First-principles data

When tetragonal Co1 Ni1 Rh2 (P4/mmm, tetragonal) is calculated with DFT-r2SCAN, the per-atom electron population of the occupied Co(3d) states is 7.6, the centroid of the occupied Co 3d PDOS (E<sub>F</sub> = 0) is -3.08 eV, the per-atom electron population of the occupied Ni(3d) states is 8.7, the centroid of the occupied Ni 3d PDOS (E<sub>F</sub> = 0) is -2.06 eV, the per-atom electron population of the occupied Rh(4d) states is 8.3 and the centroid of the occupied Rh 4d PDOS (E<sub>F</sub> = 0) is -2.93 eV. When Hf2Ni9Cu (P4/mmm) is calculated with DFT-r2SCAN, the density of states at the Fermi energy is 0.54 per eV per atom.